Task: estimate the r2SCAN+rVV10 result for atomic Cl adsorbed on α-quartz SiO2(0001) with 9.7 F per nm² (surface concentration 0.70E14 cm-2).
Answer: d_min(Cl_ads···F_surf), nonbonded 2.85 angstrom

Task: estimate the r2SCAN ΔSCF on r2SCAN+rVV10 geometries result for a B atom (bonded to 3 Cl, and to O of the surface) of intact adsorbed BCl3 on bare a-InGaZnO4 (areal coverage of 0.86 per square nanometer) (remark: its lab check passed, but had no case like this; one small patch, and a learned potential made the glass; partly dissociated, with a bond stretched by over 18%; at best metastable, as a reacted form is lower).
Answer: E_B(B 1s) (adsorbate-free surface E_vac = 0, calibrated to one experimental line) 198.96 eV

Q: What does r2SCAN+rVV10 give for Cl adsorbed on clean Ru(0001), coverage 5.3 nm⁻² (surface unit cell of 0.76 nm²)?
A: The n_bb,broken per simulation cell is 0.0.

Task: estimate the r2SCAN result for (100) cleavage of HfO2 (P21/c) (baddeleyite polymorph, lattice parameters a < b < c, monoclinic angle 100°, split between atomic planes spaced by 0.72 Å to give two oxygen-terminated surfaces).
Answer: traction at a rigid opening displacement of 1.4 Å 14.8 GPa, traction at a rigid opening displacement of 1.9 Å 6.79 GPa, traction at a rigid opening displacement of 2.6 Å 2.38 GPa and traction at a rigid opening displacement of 3.6 Å 0.55 GPa